First-principles data

- Fr2WOCl5 [I4mm], (1 0 0) surface plane, t_film = 7.1 Å: r2SCAN+rVV10 electron work function 4.4 eV
- VMoC [P3m1], (11-20) surface, 4.4 Å film: optB88-vdW electron work function 3.9 eV
- Mn2B [I4/mcm], (1 0 0) surface plane, t_film = 10.0 Å: optB86b-vdW (remark: doubtful) electron work function 3.9 eV
- Pd2Te2SeS, Cl_Se defect in a sheet, 1 of 4 replaced: rVV10 (remark: doubtful) electron work function 6.2 eV
- ZrS [P4/nmm], (1 0 0) surface plane, t_film = 12.5 Å: r2SCAN electron work function 3.2 eV
- Ag4Cu [I4/m], (1 0 0) surface plane, t_film = 9.5 Å: HSE12 (remark: doubtful) electron work function 3.9 eV
- CTa2, film, in (11-20) orientation,, thickness: approx. 8 Å: PBEsol electron work function 3.7 eV
- Ca2Ir2In, film, in (100) orientation,, ~10 Å thick, indexed on the ordered crystal's axes, outermost Ca replaced by Sr: r2SCAN electron work function 2.4 eV
- Ba6Pd2Zn [P-31m], (11-20) surface plane, t_film = 7.9 Å: HISS electron work function 2.2 eV
- NbNi2 [I4/mmm], (001) surface, 7.8 Å film: HSE06 electron work function 5.3 eV
- FeCoAl2, film, in (110) orientation,, thickness ≈ 8 Å, Ir substituted for the outermost Co: PBEsol electron work function 4.9 eV
- CuAuO2 [P6_3/mmc], (10-10) surface plane, t_film = 7.7 Å: PBEsol electron work function 5.9 eV